Calculated properties

## Sc2FeTl4Sn2 (I4/mmm), on the lattice of Sc2FeAl4Sn2
MACE-MPA-0 (machine-learned potential) results
elastic constant C11: 249.5 GPa
elastic constant C12: 149.0 GPa
elastic constant C13: 145.9 GPa
elastic constant C33: 299.8 GPa
elastic constant C44: -181.4 GPa

## Au6 In1 Sb1 (I4/mmm, #139)
SevenNet-0 (machine-learned potential) results
elastic constant C11: 85.66 GPa
elastic constant C12: 77.48 GPa
elastic constant C13: 81.72 GPa
elastic constant C33: 185.2 GPa
elastic constant C44: -12.86 GPa

## As2 Au4 Cd1 (R-3m, #166)
PET-OMAD-S (machine-learned potential) results
elastic constant C11: 136.8 GPa
elastic constant C12: 125.1 GPa
elastic constant C13: 78.41 GPa
elastic constant C33: 108.1 GPa
elastic constant C44: -2.11 GPa

## Al2 B1 In3 P6 (P3m1, #156)
GFN1-xTB (tight binding) results
elastic constant C11: 64.77 GPa
elastic constant C12: 95.55 GPa
elastic constant C13: 51.68 GPa
elastic constant C33: 142.5 GPa
elastic constant C44: 23.45 GPa

## Bi1 Mg1 S1 Se1 (R3m, #160)
PET-OMat-S (machine-learned potential) results
elastic constant C11: 47.05 GPa
elastic constant C12: 60.98 GPa
elastic constant C13: 29.62 GPa
elastic constant C33: 95.25 GPa
elastic constant C44: -252.0 GPa

## Co1 Cu1 O6 Y2 (R-3, #148)
PET-OMat-S (machine-learned potential) results
elastic constant C11: 193.4 GPa
elastic constant C12: 196.8 GPa
elastic constant C13: 81.63 GPa
elastic constant C33: 205.7 GPa
elastic constant C44: 21.21 GPa

## P4 Pb2 Si1 Sn1 (I-4, #82)
PET-OMAD-S (machine-learned potential) results
elastic constant C11: 105.6 GPa
elastic constant C12: 60.42 GPa
elastic constant C13: 35.20 GPa
elastic constant C33: 39.53 GPa
elastic constant C44: 10.62 GPa

## Co4 Nb2 Pt3 (P-3m1, #164)
DFT-LDA results
remark: doubtful: the cell is unstable against strain in DFT
elastic constant C11: 356.3 GPa
elastic constant C12: 268.7 GPa
elastic constant C13: 150.7 GPa
elastic constant C33: 451.9 GPa
elastic constant C44: 20.41 GPa

## B1 In1 N2 (P3m1, #156)
DFT (PBEsol) results
remark: doubtful: the cell is unstable against strain in DFT
elastic constant C11: 30.26 GPa
elastic constant C12: 330.5 GPa
elastic constant C13: 110.0 GPa
elastic constant C33: 562.9 GPa
elastic constant C44: 48.70 GPa

## Br1 O4 Sc3 (P4/mmm, #123)
HSE06 hybrid DFT results
remark: doubtful: the cell is unstable against strain in DFT
elastic constant C11: 235.0 GPa
elastic constant C12: 92.50 GPa
elastic constant C13: 15.47 GPa
elastic constant C33: 106.2 GPa
elastic constant C44: -18.04 GPa

## Ag1 Cl6 Co1 Cs2 (P-3m1, #164)
PET-OMat-S (machine-learned potential) results
elastic constant C11: 19.19 GPa
elastic constant C12: 6.80 GPa
elastic constant C13: 0.57 GPa
elastic constant C33: 33.70 GPa
elastic constant C44: -1.76 GPa

## Ge1 Ti1 (P4/mmm, #123)
HSE06 hybrid DFT results
remark: doubtful: the cell is unstable against strain in DFT
elastic constant C11: 250.3 GPa
elastic constant C12: 52.04 GPa
elastic constant C13: 90.53 GPa
elastic constant C33: 238.2 GPa
elastic constant C44: 27.70 GPa

## N1 Ti8 (P4_2/mnm, #136)
DFT (PBEsol) results
remark: doubtful: the cell is unstable against strain in DFT
elastic constant C11: -78.54 GPa
elastic constant C12: 373.6 GPa
elastic constant C13: 83.37 GPa
elastic constant C33: 215.5 GPa
elastic constant C44: 33.39 GPa

## Ir1 Li2 Mg1 (I4/mmm, #139)
DFT-LDA results
elastic constant C11: 96.03 GPa
elastic constant C12: 114.7 GPa
elastic constant C13: 61.58 GPa
elastic constant C33: 61.02 GPa
elastic constant C44: 46.73 GPa

## Au1 Cu6 In1 (P-6m2, #187)
PET-OMat-S (machine-learned potential) results
elastic constant C11: 136.5 GPa
elastic constant C12: 139.6 GPa
elastic constant C13: 95.73 GPa
elastic constant C33: 198.2 GPa
elastic constant C44: 24.84 GPa

## Pt6 Sb1 Si1 (P4/mmm, #123)
MACE-MPA-0 (machine-learned potential) results
elastic constant C11: 200.9 GPa
elastic constant C12: 249.3 GPa
elastic constant C13: 190.2 GPa
elastic constant C33: 265.8 GPa
elastic constant C44: 31.07 GPa